Simulation summary

PBE run on WRu (#166), (11-20) surface, 8.3 Å film finished: E_vac − EF = 4.24 eV
rev-vdW-DF2 run on CSi2 (P-3m1), (10-10) surface, 11.1 Å film finished: E_vac − EF = 4.89 eV
LDA run on α-titanium tribromide, atomically thin sheet, 1 layer finished: E_vac − EF = 5.29 eV
PBEsol run on TaNbN (#156), (11-20) surface, 7.8 Å film finished: E_vac − EF = 3.69 eV
PBE run on cobalt aluminide (CoAl), (110) slab, about 10 Å thick, with Pt for the outermost Al finished: E_vac − EF = 5.27 eV
AM05 run on GeNiSi (#216), (110) surface, 9.9 Å film finished: E_vac − EF = 4.59 eV
LDA run on VNbSe4 (#65), (100) surface, 8.7 Å film finished: E_vac − EF = 5.23 eV
PBEsol run on Ti2Te2P, sheet finished: E_vac − EF = 4.97 eV
PBEsol run on Ta2V (#69), (001) surface, 19.9 Å film finished: E_vac − EF = 4.88 eV
r2SCAN+rVV10 run on 3R-niobium disulphide, atomically thin sheet, 1 layer finished: E_vac − EF = 6.23 eV
PBEsol run on Zr2Fe (I4/mcm), (101) surface, 4.2 Å film finished: E_vac − EF = 3.66 eV
HSE03 run on Nb4CrN5 (I4/mmm), (110) surface, 8.6 Å film (remark: not the ground state; doubtful: this k-mesh is coarse for a metal) finished: E_vac − EF = 3.01 eV
PBE run on tungsten carbide (WC), (11-20) slab, about 9 Å thick, with As for the outermost C finished: E_vac − EF = 4.85 eV
PBE run on ZrMoN2 (P-6m2), (11-20) surface, 9.0 Å film finished: E_vac − EF = 3.71 eV
r²SCAN run on Li2AgP (#194), (0001) surface, 15.3 Å film finished: E_vac − EF = 2.09 eV
optB88-vdW run on Ru (Fm-3m), (111) surface, 10.9 Å film finished: E_vac − EF = 5.24 eV [lab value: Ru (P63/mmc): work function 4.73 eV (contact potential difference)]
revPBE run on Bi3SbSe3Te3, I dopant on a Se site (I_Se) (next to 3 Bi) in a sheet, 1 in 6 finished: E_vac − EF = 4.23 eV
r²SCAN run on ordered Zr0.5Ti0.5Si, (100) slab, about 8 Å thick (on the ordered crystal's own axes), with V for the outermost Ti (remark: doubtful) finished: E_vac − EF = 3.94 eV
PBE run on PtNiSi2 (#31), (010) surface, 10.7 Å film finished: E_vac − EF = 4.84 eV
PBEsol run on CsCl-type TaMo, (110) surface, 13.6 Å film finished: E_vac − EF = 4.70 eV
PBEsol run on Co5Ni (P2/m), (001) surface, 6.0 Å film finished: E_vac − EF = 5.21 eV
PBE run on ZrPtSi2 (#31), (110) surface, 10.0 Å film finished: E_vac − EF = 4.55 eV
vdW-DF2 run on HfSeTe (#156), atomically thin sheet, 1 layer finished: E_vac − EF = 4.91 eV
PBE run on ordered Hf0.6Zr0.4 (#12), (001) surface, 14.5 Å film finished: E_vac − EF = 3.67 eV